Calculated properties

in-plane Ag diffusion in the Σ5 (310)/[001] symmetric tilt GB of BCC Mo by DFT-r2SCAN (remark: this method missed its lab check) => energy of the substitutional Ag above the most stable state of Ag there 0.00 eV, energy of the Ag interstitial or interstitialcy above the most stable state of Ag there 1.88 eV